DFT results

compound  symmetry  system  theory  remark  result
clean Si(001)-2×1  -  band of the antisymmetric deformation of CH3 bonded to Si (2 modes per cell) at the reacting site after the step SiH3CH3(g) → SiH2CH3* + H* (at the two atoms of one dimer (bare Si and bare Si)), 2.4 nm² cell  r2SCAN+rVV10  the product may have lower forms  intensity-weighted average harmonic wavenumber 1438 cm⁻¹; harmonic frequency with H replaced by D 1038 cm⁻¹
α-quartz SiO₂  P3₂21  C-on-Si substitution neighboring a Ga-on-Si substitution, charge -1, C1 symmetry, local vibrational mode: the 3rd highest of 5, in a phonon gap  PBEsol at r2SCAN's lattice  its lab check passed, but had no case like this  ν_harm 934 cm⁻¹